crystal & case & functional & remark & (-1/-2) charge transition level above the VBM of amorphous InGa$_3$Zn$_2$O$_8$ [eV] \\
\hline
interstitial O near the interface of amorphous Al2O3 on amorphous InGa3Zn2O8 & 1.2 Å into the amorphous Al2O3 from interface 2, bonded to 1 Ga + 1 O + 1 Zn at charge +2, bonded to 2 Al + 1 Zn at charge -2 & TASK & one site in one model; a metastable level in HSE06; includes a wider rearrangement of the stack; not converged with the cell's size; the same calculation in HSE06 missed its lab check & 1.21 \\